Q: What does r2SCAN give for PdSn$_{3}$ (Cmce, #64) (+0.5% biaxial strain in the (001) plane)?
A: The density of states N(E) averaged over approximately E$_{F}$ ± 0.4 eV is 0.356 states/eV per atom, the strain energy per atom is 0.445 meV/atom and the mean in-plane stress σ$_{∥}$ (positive = tensile) is 0.626 GPa.

Task: estimate the PBEsol result for B$_{4}$PNSb$_{2}$ (Pmm2, #25).
Answer: E$_{form}$ 0.4 eV atom⁻¹

Task: estimate the r2SCAN result for Pb4Ge7C5 (Pm).
Answer: volume 20 Å3/atom

Task: estimate the PET-OMat-S (machine-learned potential) result for InGaSe2 (Fd-3m).
Answer: E$_{form}$ -0.4 eV atom⁻¹